Computed values

compound; symmetry; functional; calculated onset above band gap [eV]; onset of direct absorption at 10 per μm [eV]; direct absorption at 589 nm [per μm]; efficiency of an ideal solar cell 0.5 μm thick by direct absorption [%]
rhombohedral K₃Y₃USe₈; R3̄m; r2SCAN+rVV10 shifted to the HSE06 gap; 0.09; 4.42; 0.00; 5.2